Calculated properties

According to DFT (PBEsol), diffusion of the interstitial H along the coincidence interface of Al3Sc(111) with Ru(0001) (matched at 3:13 surface cells, rotated by 16.1°, Ru strained by 2.7% and 2.7%) (remark: the same calculation in r2SCAN missed its lab check; an idealized interface) has a defect formation energy at the boundary minus that of the same defect in bulk Al3Sc of -0.65 eV.
According to RPBE, diffusion of the pair of substitutional Ag and a vacancy on Al sites along the Σ3 (112)[1-10] symmetric tilt grain boundary in L12 Al3Sc (remark: not checked against measurements) has a defect formation energy at the boundary minus that of the same defect in bulk Al3Sc of -0.15 eV.